* As3 Hg2 P1 (#4), temperature: 600, bands: hse06, carriers: holes, doping: 19: strained cells' stresses (r2SCAN) longitudinal modulus, as AMSET was given it 78 GPa
* Be2AsN3 (Imm2), temperature: 300, bands: hse06, carriers: holes, doping: 19: strained cells' stresses (r2SCAN) longitudinal modulus, as AMSET was given it 427 GPa
* magnesium zinc antimonide (MgZn3Sb4) (#4), temperature: 600, bands: hse06, carriers: holes, doping: 19: strained cells' stresses (r2SCAN+rVV10) longitudinal modulus, as AMSET was given it 92 GPa
* Ge1 Mg2 Se4 (#62): strained cells' stresses (r2SCAN) longitudinal modulus, as AMSET was given it 83 GPa
* As1 Cd1 Sb3 Zn1 (#14): strained cells' stresses (r2SCAN) longitudinal modulus, as AMSET was given it 72 GPa
* HgAs2 (Pna21), temperature: 900, bands: hse06, carriers: electrons, doping: 19: strained cells' stresses (r2SCAN) longitudinal modulus, as AMSET was given it 73 GPa
* BiCdTeI3 (P3m1), temperature: 900, bands: hse06, carriers: electrons, doping: 19: strained cells' stresses (r2SCAN) longitudinal modulus, as AMSET was given it 21 GPa
* cesium tin antimonide (CsSn3Sb3) (#62), temperature: 900, bands: hse06, carriers: electrons, doping: 19: strained cells' stresses (r2SCAN) longitudinal modulus, as AMSET was given it 31 GPa
* Nb3 Sb1 Te13 Ti3 (#160), temperature: 600, bands: hse06, carriers: holes, doping: 21: strained cells' stresses (r2SCAN+rVV10) longitudinal modulus, as AMSET was given it 178 GPa
* potassium thallium copper oxide (KTl3Cu4O4) (#8), temperature: 300, bands: hse06, carriers: holes, doping: 19: strained cells' stresses (r2SCAN+U) longitudinal modulus, as AMSET was given it 43 GPa
* calcium tin telluride (CaSn4Te5) (#87), temperature: 600, bands: hse06, carriers: holes, doping: 19: strained cells' stresses (r2SCAN+rVV10) longitudinal modulus, as AMSET was given it 83 GPa
* tin sulfide (Sn3S4) (#12): strained cells' stresses (r2SCAN+rVV10) longitudinal modulus, as AMSET was given it 68 GPa
* BiCuOSe (P4/nmm), temperature: 600, bands: hse06, carriers: holes, doping: 19: strained cells' stresses (r2SCAN+rVV10) longitudinal modulus, as AMSET was given it 140 GPa
* As7 P1 Sn6 (#5), temperature: 900, bands: hse06, carriers: holes, doping: 19: strained cells' stresses (r2SCAN+rVV10) longitudinal modulus, as AMSET was given it 81 GPa
* BaCu2O4 (Cmmm), temperature: 900, bands: hse06, carriers: electrons, doping: 19: strained cells' stresses (r2SCAN) longitudinal modulus, as AMSET was given it 108 GPa
* corundum-type In2S3: strained cells' stresses (r2SCAN) longitudinal modulus, as AMSET was given it 120 GPa
* Ba3 Ca1 S3 Te2 (#176), temperature: 600, bands: hse06, carriers: electrons, doping: 19: strained cells' stresses (r2SCAN+rVV10) longitudinal modulus, as AMSET was given it 50 GPa
* scandium gold antimonide (Sc2Au3Sb3) (#44), temperature: 300, bands: hse06, carriers: holes, doping: 19: strained cells' stresses (r2SCAN) longitudinal modulus, as AMSET was given it 128 GPa
* sodium silver antimonide (NaAgSb2) (#33), temperature: 900, carriers: electrons, doping: 19: r2SCAN longitudinal modulus, as AMSET was given it 67 GPa
* Pd3As2Se4 (C2/c), temperature: 600, bands: hse06, carriers: electrons, doping: 19: strained cells' stresses (r2SCAN+rVV10) longitudinal modulus, as AMSET was given it 90 GPa
* alpha-GeTe, temperature: 600, bands: hse06, carriers: electrons, doping: 19: strained cells' stresses (r2SCAN+rVV10) longitudinal modulus, as AMSET was given it 75 GPa
* P3 Pb4 Sb1 (#147), temperature: 600, bands: hse06, carriers: holes, doping: 19: strained cells' stresses (r2SCAN+rVV10) longitudinal modulus, as AMSET was given it 42 GPa
* rock-salt LaP (#225), temperature: 900, bands: hse06, carriers: electrons, doping: 19: strained cells' stresses (r2SCAN) longitudinal modulus, as AMSET was given it 140 GPa
* potassium aluminum tin antimonide (KAlSnSb2) (#156), temperature: 300, bands: hse06, carriers: electrons, doping: 19: strained cells' stresses (r2SCAN+rVV10) longitudinal modulus, as AMSET was given it 59 GPa
* cesium gallium antimonide (CsGaSb4) (#62), temperature: 600, bands: hse06, carriers: electrons, doping: 19: strained cells' stresses (r2SCAN+rVV10) longitudinal modulus, as AMSET was given it 49 GPa
* Bi1 Si1 Te3 (#148), temperature: 600, bands: hse06, carriers: holes, doping: 19: strained cells' stresses (r2SCAN+rVV10) longitudinal modulus, as AMSET was given it 41 GPa
* Ga1 Ge2 Sb1 Te6 (#1): strained cells' stresses (r2SCAN+rVV10) longitudinal modulus, as AMSET was given it 44 GPa
* Ba2ZnN2 (I4/mmm): strained cells' stresses (r2SCAN) longitudinal modulus, as AMSET was given it 91 GPa
* molybdenum oxide (MoO3) (#197), temperature: 900, bands: hse06, carriers: electrons, doping: 19: strained cells' stresses (r2SCAN) longitudinal modulus, as AMSET was given it 84 GPa
* S1 Sc1 Se1 Te2 Y1 (#1), temperature: 600, bands: hse06, carriers: holes, doping: 19: strained cells' stresses (r2SCAN) longitudinal modulus, as AMSET was given it 83 GPa
* yttrium bismuth oxide (Y2Bi2O7) (#4): strained cells' stresses (r2SCAN) longitudinal modulus, as AMSET was given it 176 GPa
* Ba2CuBi (Fm-3m), temperature: 300, bands: hse06, carriers: electrons, doping: 19: strained cells' stresses (r2SCAN+rVV10) longitudinal modulus, as AMSET was given it 52 GPa